First-principles data

FrRbSe3S (Cm) / DFT-PBEsol / mean nearest-neighbor distance dNN(Se) 2.304 Å / mean nearest-neighbor distance dNN(S) 2.208 Å
Bi₂AsSe₂ (C2/m, no. 12) / DFT-r2SCAN / mean nearest-neighbor distance dNN(Se) 2.714 Å
ZrTeSeCl2 (Cm) / r2SCAN+D3(BJ) / mean nearest-neighbor distance dNN(Se) 2.516 Å / mean nearest-neighbor distance dNN(Te) 2.516 Å
Ag₄SiGeSe₂S₄ (Cm, no. 8) / DFT-r2SCAN / mean nearest-neighbor distance dNN(Se) 2.397 Å / mean nearest-neighbor distance dNN(S) 2.131 Å
Sb₂SeS₃ (Cm, no. 8) / r2SCAN+D3(BJ) / mean nearest-neighbor distance dNN(Se) 2.239 Å / mean nearest-neighbor distance dNN(S) 2.375 Å